Relaxed structures from a DFT study of Ni on Si's site at the C core of the Frank partial of vacancy type in SiC (P63mc)

They can include metastable forms and reference structures, such as a clean host or a free molecule. Learned potentials proposed many of the starting structures, and made any amorphous part.

The defect in the dipole's cell (C360NiSi359, charge -2), relaxed in r2SCAN:
720
Lattice="15.9459 -19.0004 0.0069 16.0182 19.0004 0.1043 0 0 12.3107" pbc="T T T"
Si 21.263 -10.871 0.046
Si 19.476 -8.425 0.048
C 14.205 -6.493 0.039
C 10.743 -3.745 0.036
C 21.256 -8.983 0.052
Si 24.802 -8.034 0.065
C 19.486 -6.539 0.064
Si 15.989 -5.929 0.057
Si 21.241 -5.857 0.069
C 16.04 -4.059 0.085
C 21.257 -3.994 0.085
Si 12.572 -3.352 0.076
Si 17.803 -3.434 0.092
C 17.879 -1.563 0.124
C 12.731 -1.527 0.146
Si 16.14 -0.935 0.132
Si 21.358 -0.903 0.125
C 8.967 2.847 0.117
C 14.286 3.406 0.137
C 19.486 3.421 0.129
Si 10.716 3.735 0.135
Si 21.248 3.979 0.124
Si 16.026 4.054 0.129
C 10.682 5.599 0.106
Si 7.109 5.758 0.068
C 21.274 5.845 0.097
C 16.006 5.929 0.108
Si 12.451 6.37 0.106
Si 17.769 6.57 0.103
C 7.126 7.668 0.063
C 12.467 8.251 0.089
C 17.768 8.463 0.086
Si 10.66 8.684 0.082
Si 15.992 9.078 0.085
C 10.666 10.566 0.065
Si 11.031 -0.89 0.178
C 11.032 0.902 0.229
C 16.117 0.929 0.157
C 21.254 0.92 0.23
Si 14.382 1.545 0.17
Si 19.53 1.549 0.174
Si 9.204 0.995 0.327
Si 7.992 -5.263 1.45
C 8.044 -3.387 1.378
C 25.277 0.463 1.433
C 16.777 -16.747 1.498
C 18.614 -14.183 1.539
C 13.234 -14.038 1.516
Si 15.032 -13.488 1.529
C 15.045 -11.568 1.55
C 9.732 -11.106 1.522
Si 13.289 -10.828 1.541
C 7.949 -8.4 1.5
Si 11.521 -8.161 1.536
C 11.534 -6.283 1.548
C 6.177 -5.682 1.482
C 2.635 -2.91 1.468
Si 4.477 -2.264 1.456
C 4.409 -0.382 1.47
Si 0.783 0.325 1.461
Si 27.188 0.526 1.528
Si 2.662 2.888 1.505
Si 20.4 -13.487 1.561
C 20.397 -11.559 1.579
Si 18.607 -10.983 1.568
C 18.6 -9.084 1.582
C 13.273 -8.936 1.553
C 23.928 -8.739 1.602
Si 16.833 -8.452 1.575
Si 22.121 -8.296 1.596
C 16.85 -6.564 1.594
C 22.122 -6.43 1.606
Si 18.616 -5.931 1.605
Si 13.35 -5.841 1.579
Si 23.87 -5.703 1.602
C 18.652 -4.06 1.627
C 13.414 -3.993 1.617
C 23.847 -3.886 1.601
Si 15.194 -3.42 1.629
Si 20.403 -3.398 1.629
Si 9.856 -3.063 1.571
Si 25.497 -2.964 1.599
C 29.112 -2.934 1.584
Si 24.228 -1.085 1.562
C 30.888 -0.305 1.569
C 6.311 2.52 1.558
C 27.368 2.52 1.584
Si 29.186 3.023 1.597
Si 7.992 3.335 1.636
Si 23.877 3.789 1.587
C 8.035 5.247 1.618
C 23.932 5.641 1.598
C 13.365 5.836 1.648
C 18.637 5.93 1.644
Si 25.753 5.995 1.612
Si 9.768 6.103 1.637
Si 15.121 6.534 1.644
Si 20.415 6.502 1.634
C 9.799 7.988 1.623
Si 7.982 8.382 1.605
C 15.122 8.421 1.628
C 20.417 8.387 1.619
Si 23.994 8.713 1.611
Si 13.328 8.94 1.625
Si 18.657 9.078 1.621
C 13.321 10.841 1.609
C 18.646 10.977 1.607
Si 11.513 11.303 1.604
Si 22.206 11.41 1.604
Si 16.862 11.635 1.606
C 11.499 13.217 1.594
C 16.846 13.552 1.593
Si 13.221 14.092 1.59
Si 18.646 14.182 1.587
Si 14.975 16.757 1.575
C 15.289 -1.556 1.67
C 20.493 -1.541 1.66
C 10.026 -1.236 1.718
Si 13.562 -0.924 1.691
Si 18.736 -0.933 1.666
C 13.554 0.919 1.715
C 18.682 0.929 1.706
Si 16.951 1.561 1.694
C 11.667 3.31 1.681
C 16.889 3.438 1.67
C 22.09 3.356 1.665
Si 13.398 3.983 1.672
Si 18.639 4.053 1.666
Si 11.808 1.493 1.756
Si 22.177 1.499 1.8
C 8.804 -0.206 1.913
Ni 6.255 0.477 1.886
C 7.494 -0.765 2.349
Si 7.238 -2.584 2.879
Si 24.467 1.266 2.932
C 14.038 -16.691 3.03
Si 15.87 -16.097 3.04
Si 8.854 -7.868 3.04
C 8.848 -5.977 3.016
Si 5.326 -4.941 3.016
C 5.377 -2.995 2.988
C 1.675 -0.319 3.004
Si 3.522 0.308 2.965
C 3.564 2.265 3.042
C 15.912 -14.167 3.065
Si 17.711 -13.546 3.08
Si 12.382 -13.302 3.057
C 17.718 -11.624 3.103
C 12.386 -11.388 3.076
Si 15.944 -10.967 3.094
Si 21.261 -10.869 3.129
Si 10.639 -10.58 3.064
C 15.94 -9.071 3.108
C 21.255 -8.982 3.132
C 10.607 -8.691 3.07
Si 14.183 -8.37 3.098
Si 19.476 -8.424 3.126
Si 24.801 -8.034 3.143
C 14.205 -6.493 3.118
C 19.486 -6.538 3.142
C 24.804 -6.164 3.141
Si 15.989 -5.929 3.135
Si 21.242 -5.857 3.147
Si 10.674 -5.594 3.086
Si 26.525 -5.259 3.14
C 10.731 -3.734 3.125
Si 22.996 -3.307 3.14
C 26.495 -3.333 3.136
Si 28.161 -2.328 3.12
C 23.157 -1.416 3.124
C 28.066 -0.272 3.083
Si 29.956 0.353 3.107
Si 5.374 3.004 3.057
C 24.701 3.095 3.111
Si 26.541 3.318 3.129
C 5.353 4.954 3.117
C 26.603 5.245 3.15
Si 7.106 5.766 3.145
Si 23.074 6.32 3.145
C 7.125 7.673 3.145
C 23.076 8.196 3.149
C 10.666 10.566 3.144
C 21.307 10.841 3.145
C 15.977 10.98 3.148
Si 14.177 11.553 3.145
Si 19.544 11.59 3.144
C 14.15 13.493 3.132
C 19.538 13.509 3.129
Si 15.933 14.19 3.128
C 15.902 16.115 3.116
Si 17.728 16.757 3.103
C 16.04 -4.059 3.164
C 21.258 -3.994 3.162
Si 17.803 -3.434 3.171
Si 12.563 -3.35 3.158
C 17.877 -1.562 3.202
C 12.704 -1.523 3.231
Si 16.139 -0.935 3.21
Si 21.359 -0.903 3.203
C 16.114 0.93 3.233
Si 14.377 1.546 3.245
C 8.964 2.845 3.179
C 14.285 3.406 3.213
C 19.486 3.421 3.207
Si 10.711 3.732 3.207
Si 21.249 3.979 3.201
Si 16.025 4.054 3.206
C 10.681 5.598 3.181
C 21.274 5.845 3.175
C 16.006 5.929 3.186
Si 12.45 6.369 3.183
Si 17.769 6.57 3.18
C 12.467 8.251 3.167
C 17.768 8.463 3.163
Si 10.659 8.684 3.16
Si 21.323 8.951 3.155
Si 15.992 9.078 3.163
Si 10.991 -0.892 3.264
C 11.011 0.897 3.309
C 21.255 0.92 3.308
Si 19.531 1.549 3.251
Si 9.176 0.983 3.388
Si 6.176 0.372 4.251
Si 7.984 -5.251 4.539
C 8.021 -3.363 4.476
C 2.631 -2.898 4.539
Si 4.461 -2.285 4.514
C 4.404 -0.338 4.506
Si 0.766 0.326 4.542
C 25.276 0.463 4.512
C 16.769 -16.746 4.58
C 18.608 -14.18 4.623
C 13.233 -14.038 4.594
Si 15.031 -13.488 4.607
Si 20.389 -13.473 4.65
C 15.044 -11.568 4.628
C 9.731 -11.106 4.6
Si 18.603 -10.98 4.65
Si 13.288 -10.827 4.618
C 13.272 -8.935 4.631
C 7.948 -8.399 4.58
Si 11.52 -8.159 4.614
C 11.533 -6.28 4.626
C 6.173 -5.683 4.56
Si 24.228 -1.086 4.64
Si 27.187 0.526 4.607
C 6.295 2.378 4.604
Si 2.65 2.891 4.577
C 20.393 -11.552 4.668
C 18.598 -9.082 4.66
C 23.928 -8.74 4.681
Si 16.832 -8.451 4.653
Si 22.122 -8.296 4.675
C 16.85 -6.563 4.672
C 22.123 -6.43 4.684
Si 18.616 -5.931 4.683
Si 13.349 -5.84 4.657
Si 23.871 -5.703 4.68
C 18.653 -4.06 4.704
C 13.412 -3.991 4.695
C 23.847 -3.886 4.679
Si 15.192 -3.42 4.706
Si 20.404 -3.397 4.707
Si 9.83 -3.034 4.661
Si 25.497 -2.964 4.677
C 29.111 -2.935 4.663
C 15.283 -1.555 4.746
C 20.493 -1.541 4.737
Si 18.737 -0.932 4.743
C 30.88 -0.306 4.653
C 27.367 2.52 4.663
Si 29.185 3.023 4.676
Si 8.011 3.307 4.7
C 16.889 3.439 4.747
C 22.09 3.356 4.743
Si 23.877 3.789 4.665
Si 13.398 3.983 4.748
Si 18.639 4.053 4.743
C 8.023 5.223 4.692
C 23.932 5.641 4.676
C 13.366 5.836 4.725
C 18.637 5.931 4.722
Si 25.753 5.994 4.69
Si 9.769 6.095 4.713
Si 15.121 6.534 4.722
Si 20.415 6.502 4.712
C 9.796 7.982 4.7
Si 7.982 8.382 4.684
C 15.122 8.421 4.706
C 20.417 8.387 4.697
Si 23.994 8.713 4.689
Si 13.328 8.94 4.703
Si 18.657 9.077 4.699
C 13.321 10.841 4.687
C 18.645 10.976 4.685
Si 11.513 11.302 4.682
Si 22.205 11.41 4.682
Si 16.862 11.635 4.684
C 11.499 13.217 4.673
C 16.846 13.556 4.669
Si 13.22 14.091 4.668
Si 18.646 14.181 4.662
Si 14.972 16.756 4.653
C 9.951 -1.198 4.827
Si 13.555 -0.921 4.766
C 13.551 0.921 4.789
C 18.682 0.93 4.782
Si 11.804 1.493 4.828
Si 16.951 1.562 4.77
C 11.666 3.311 4.753
Si 22.177 1.5 4.877
C 8.747 -0.078 5.033
C 7.266 -0.543 5.511
Si 7.182 -2.498 5.933
Si 24.467 1.266 6.01
C 14.037 -16.691 6.11
Si 15.867 -16.096 6.12
C 15.909 -14.168 6.145
Si 12.381 -13.302 6.135
Si 10.638 -10.579 6.141
C 10.605 -8.689 6.147
Si 8.852 -7.863 6.118
C 8.845 -5.969 6.094
Si 5.322 -4.942 6.09
C 5.352 -2.994 6.056
C 1.692 -0.319 6.078
Si 3.523 0.318 6.052
C 3.565 2.256 6.117
Si 5.375 2.956 6.138
Si 17.707 -13.547 6.16
C 17.715 -11.626 6.182
C 12.386 -11.387 6.153
Si 15.943 -10.967 6.172
Si 21.262 -10.869 6.209
C 15.94 -9.071 6.186
C 21.257 -8.983 6.211
Si 14.184 -8.37 6.176
Si 19.477 -8.425 6.204
Si 24.802 -8.034 6.221
C 14.207 -6.493 6.194
C 19.487 -6.539 6.22
C 24.805 -6.165 6.219
Si 15.99 -5.929 6.212
Si 21.242 -5.857 6.225
Si 10.672 -5.586 6.161
Si 26.525 -5.259 6.218
C 16.042 -4.06 6.24
C 21.258 -3.994 6.24
C 10.725 -3.722 6.199
Si 17.804 -3.434 6.247
Si 12.56 -3.345 6.234
Si 22.996 -3.307 6.218
C 26.495 -3.333 6.214
Si 28.161 -2.328 6.199
C 23.157 -1.416 6.201
C 28.066 -0.272 6.164
Si 29.954 0.354 6.189
C 24.7 3.095 6.188
Si 26.541 3.318 6.208
C 5.365 4.91 6.181
C 26.602 5.245 6.228
Si 7.11 5.753 6.223
Si 23.074 6.32 6.223
C 7.125 7.663 6.221
C 23.075 8.196 6.226
C 12.467 8.251 6.245
C 17.768 8.463 6.241
Si 10.659 8.682 6.237
Si 21.322 8.951 6.233
Si 15.992 9.078 6.241
C 10.666 10.564 6.222
C 21.307 10.843 6.223
C 15.977 10.981 6.226
Si 14.177 11.554 6.222
Si 19.543 11.589 6.221
C 14.151 13.494 6.209
C 19.536 13.51 6.205
Si 15.934 14.191 6.206
C 15.905 16.117 6.193
Si 17.73 16.757 6.184
C 17.878 -1.562 6.277
C 12.697 -1.518 6.305
Si 10.983 -0.882 6.342
Si 16.14 -0.934 6.284
Si 21.359 -0.903 6.28
C 16.115 0.93 6.308
Si 14.38 1.547 6.319
Si 19.53 1.549 6.328
C 8.974 2.859 6.26
C 14.285 3.407 6.289
C 19.486 3.421 6.284
Si 10.721 3.738 6.284
Si 21.248 3.979 6.279
Si 16.026 4.055 6.283
C 10.683 5.6 6.258
C 21.273 5.845 6.253
C 16.006 5.929 6.263
Si 12.452 6.371 6.26
Si 17.769 6.57 6.258
C 11.032 0.907 6.395
C 21.254 0.92 6.385
Si 9.21 1.011 6.482
Si 6.315 0.257 7.362
C 8.01 -3.319 7.536
C 4.474 -0.345 7.547
C 6.174 -5.674 7.636
Si 7.981 -5.227 7.607
C 2.635 -2.897 7.619
Si 4.467 -2.296 7.594
Si 0.781 0.326 7.624
C 25.276 0.464 7.59
C 16.776 -16.748 7.658
C 18.611 -14.188 7.699
C 13.233 -14.038 7.672
Si 15.029 -13.488 7.686
Si 20.398 -13.497 7.724
C 15.043 -11.568 7.706
C 20.398 -11.57 7.741
C 9.731 -11.106 7.677
Si 18.606 -10.986 7.726
Si 13.287 -10.827 7.696
C 18.601 -9.087 7.738
C 13.272 -8.935 7.708
Si 16.834 -8.453 7.73
C 7.947 -8.399 7.655
Si 11.52 -8.158 7.69
C 16.852 -6.565 7.749
C 11.534 -6.279 7.698
Si 13.35 -5.839 7.732
Si 9.829 -3.026 7.737
C 29.114 -2.933 7.74
Si 24.228 -1.085 7.718
C 30.891 -0.305 7.731
Si 27.186 0.526 7.686
C 6.331 2.311 7.653
C 27.367 2.52 7.741
Si 2.655 2.887 7.661
Si 23.877 3.789 7.743
C 16.848 13.557 7.748
Si 13.222 14.092 7.746
Si 18.648 14.18 7.742
Si 14.976 16.757 7.733
C 23.928 -8.743 7.758
Si 22.123 -8.295 7.753
C 22.123 -6.429 7.762
Si 18.617 -5.931 7.76
Si 23.871 -5.702 7.758
C 18.654 -4.06 7.782
C 13.415 -3.991 7.766
C 23.847 -3.885 7.757
Si 15.195 -3.42 7.781
Si 20.404 -3.397 7.784
Si 25.497 -2.964 7.755
C 15.289 -1.556 7.819
C 20.493 -1.541 7.814
Si 13.563 -0.92 7.837
Si 18.737 -0.932 7.819
Si 16.95 1.562 7.847
Si 29.185 3.024 7.755
Si 8.026 3.304 7.779
C 11.671 3.315 7.833
C 16.888 3.439 7.824
C 22.09 3.356 7.821
Si 13.402 3.986 7.826
Si 18.638 4.053 7.821
C 8.025 5.219 7.772
C 23.931 5.641 7.754
C 13.367 5.838 7.803
C 18.637 5.931 7.799
Si 25.752 5.995 7.768
Si 9.772 6.094 7.791
Si 15.122 6.535 7.8
Si 20.415 6.502 7.79
C 9.797 7.98 7.778
Si 7.982 8.378 7.761
C 15.123 8.422 7.783
C 20.417 8.387 7.775
Si 23.993 8.713 7.766
Si 13.329 8.941 7.781
Si 18.657 9.077 7.777
C 13.322 10.841 7.764
C 18.646 10.977 7.763
Si 11.513 11.302 7.759
Si 22.207 11.414 7.759
Si 16.863 11.636 7.762
C 11.5 13.217 7.75
C 9.971 -1.195 7.914
C 13.566 0.922 7.866
C 18.682 0.93 7.86
Si 11.826 1.5 7.907
Si 22.176 1.499 7.955
C 8.772 -0.099 8.135
C 7.317 -0.576 8.656
Si 7.202 -2.505 9.043
C 5.362 -2.993 9.138
Si 3.572 0.315 9.133
Si 24.466 1.266 9.088
C 14.04 -16.691 9.187
Si 15.872 -16.097 9.2
C 15.911 -14.169 9.222
Si 17.71 -13.551 9.239
Si 12.381 -13.302 9.213
C 12.385 -11.387 9.231
Si 15.943 -10.968 9.249
Si 10.638 -10.579 9.218
C 10.606 -8.689 9.222
Si 8.853 -7.863 9.19
C 8.848 -5.969 9.16
Si 10.675 -5.59 9.233
Si 5.327 -4.94 9.172
C 1.725 -0.319 9.151
C 28.069 -0.271 9.24
C 3.583 2.247 9.192
Si 5.396 2.921 9.214
C 17.716 -11.629 9.258
Si 21.264 -10.872 9.282
C 15.941 -9.072 9.263
C 21.257 -8.985 9.286
Si 14.184 -8.37 9.252
Si 19.477 -8.426 9.281
Si 24.802 -8.035 9.298
C 14.207 -6.493 9.27
C 19.487 -6.54 9.297
C 24.805 -6.165 9.296
Si 15.99 -5.929 9.289
Si 21.242 -5.857 9.303
Si 26.525 -5.259 9.296
C 16.042 -4.06 9.316
C 21.257 -3.994 9.318
C 10.735 -3.73 9.266
Si 17.804 -3.434 9.324
Si 12.569 -3.348 9.307
Si 22.996 -3.307 9.295
C 26.496 -3.332 9.292
Si 28.163 -2.327 9.276
C 23.156 -1.416 9.279
Si 29.96 0.354 9.267
C 8.981 2.856 9.344
C 24.7 3.095 9.266
Si 26.541 3.318 9.285
C 5.377 4.887 9.25
C 26.602 5.245 9.305
C 10.684 5.601 9.337
Si 7.113 5.749 9.302
C 21.273 5.845 9.33
C 16.006 5.929 9.341
Si 23.074 6.32 9.3
Si 12.453 6.372 9.339
Si 17.769 6.57 9.336
C 7.126 7.66 9.298
C 23.075 8.196 9.303
C 12.468 8.252 9.323
C 17.768 8.464 9.319
Si 10.659 8.682 9.315
Si 21.323 8.952 9.31
Si 15.992 9.079 9.319
C 10.666 10.564 9.299
C 21.308 10.844 9.3
C 15.978 10.982 9.304
Si 14.178 11.555 9.301
Si 19.545 11.59 9.299
C 14.153 13.495 9.287
C 19.539 13.511 9.284
Si 15.937 14.192 9.285
C 15.912 16.12 9.272
Si 17.74 16.757 9.267
C 17.88 -1.563 9.354
C 12.723 -1.523 9.376
Si 11.02 -0.885 9.413
Si 16.142 -0.935 9.361
Si 21.358 -0.903 9.358
C 16.118 0.93 9.387
Si 14.384 1.547 9.4
Si 19.53 1.549 9.406
C 14.286 3.407 9.369
C 19.485 3.421 9.362
Si 10.727 3.74 9.365
Si 21.248 3.979 9.357
Si 16.026 4.055 9.361
C 11.058 0.907 9.468
C 21.254 0.92 9.463
Si 9.246 1.014 9.56
C 8.038 -3.364 10.614
Si 6.323 0.284 10.55
C 16.784 -16.748 10.733
C 13.233 -14.037 10.749
C 7.949 -8.399 10.731
C 6.178 -5.678 10.715
Si 7.992 -5.248 10.682
C 2.645 -2.894 10.7
Si 4.484 -2.294 10.684
C 4.505 -0.345 10.651
Si 0.797 0.325 10.703
C 25.276 0.464 10.667
Si 2.669 2.88 10.746
C 18.616 -14.19 10.773
Si 15.031 -13.488 10.763
Si 20.401 -13.496 10.795
C 15.043 -11.568 10.783
C 20.397 -11.566 10.808
C 9.731 -11.106 10.754
Si 18.607 -10.985 10.801
Si 13.288 -10.827 10.773
C 18.601 -9.086 10.814
C 13.273 -8.936 10.785
C 23.928 -8.741 10.835
Si 16.833 -8.453 10.808
Si 22.123 -8.296 10.829
Si 11.521 -8.161 10.766
C 16.851 -6.564 10.827
C 22.123 -6.43 10.839
C 11.535 -6.283 10.774
Si 18.616 -5.931 10.838
Si 13.351 -5.841 10.809
Si 23.871 -5.703 10.835
C 13.417 -3.993 10.844
C 23.847 -3.886 10.834
Si 9.853 -3.052 10.809
Si 25.497 -2.964 10.832
C 29.115 -2.933 10.818
Si 24.228 -1.085 10.795
C 30.897 -0.304 10.804
Si 27.187 0.526 10.762
C 6.34 2.311 10.753
C 27.368 2.52 10.818
Si 29.186 3.024 10.832
Si 23.877 3.789 10.82
C 23.931 5.641 10.831
Si 25.753 5.995 10.845
Si 7.982 8.38 10.838
Si 23.994 8.713 10.843
C 13.322 10.841 10.842
C 18.647 10.978 10.841
Si 11.513 11.303 10.836
Si 22.207 11.413 10.837
Si 16.864 11.637 10.84
C 11.5 13.217 10.828
C 16.851 13.559 10.826
Si 13.222 14.093 10.824
Si 18.652 14.183 10.823
Si 14.979 16.759 10.811
C 18.653 -4.06 10.86
Si 15.197 -3.42 10.859
Si 20.403 -3.397 10.862
C 15.295 -1.557 10.898
C 20.493 -1.541 10.893
Si 13.571 -0.923 10.917
Si 18.736 -0.933 10.898
C 13.567 0.92 10.948
C 18.682 0.929 10.939
Si 16.951 1.561 10.927
Si 8.027 3.303 10.866
C 11.67 3.315 10.915
C 16.888 3.438 10.903
C 22.09 3.356 10.899
Si 13.402 3.986 10.906
Si 18.638 4.053 10.899
C 8.026 5.218 10.851
C 13.367 5.838 10.881
C 18.637 5.931 10.877
Si 9.771 6.094 10.871
Si 15.122 6.535 10.878
Si 20.415 6.503 10.867
C 9.797 7.981 10.856
C 15.123 8.422 10.861
C 20.417 8.388 10.852
Si 13.329 8.941 10.858
Si 18.657 9.078 10.855
C 10.037 -1.225 10.972
Si 11.827 1.5 10.99
Si 22.176 1.499 11.033
C 8.831 -0.194 11.161
C 7.487 -0.729 11.522
Si 7.228 -2.531 12.112
C 8.853 -5.983 12.24
C 5.378 -2.987 12.222
C 1.721 -0.318 12.228
Si 24.467 1.266 12.165
C 14.041 -16.691 12.262
Si 15.873 -16.097 12.274
C 15.913 -14.168 12.298
Si 17.713 -13.549 12.313
Si 12.381 -13.302 12.291
C 17.718 -11.627 12.334
C 12.386 -11.388 12.308
Si 15.944 -10.968 12.326
Si 10.639 -10.58 12.296
C 15.94 -9.071 12.341
C 10.609 -8.691 12.301
Si 14.184 -8.37 12.33
Si 8.855 -7.87 12.269
Si 10.679 -5.6 12.312
Si 5.331 -4.933 12.251
C 28.069 -0.271 12.315
Si 3.605 0.31 12.257
Si 29.96 0.354 12.34
C 3.59 2.251 12.278
Si 5.404 2.937 12.33
C 24.7 3.095 12.344
C 5.369 4.919 12.316
C 15.91 16.119 12.349
Si 17.743 16.759 12.349
C 24.804 -6.164 12.374
Si 26.525 -5.259 12.373
Si 22.996 -3.307 12.373
C 26.495 -3.333 12.369
Si 28.163 -2.327 12.353
C 23.156 -1.416 12.357
Si 26.541 3.318 12.363
C 26.602 5.245 12.383
Si 23.074 6.32 12.378
C 23.076 8.197 12.381
Si 21.323 8.952 12.387
C 21.308 10.842 12.377
C 15.977 10.981 12.381
Si 14.178 11.554 12.378
Si 19.546 11.592 12.377
C 14.152 13.494 12.364
C 19.542 13.512 12.362
Si 15.936 14.192 12.363
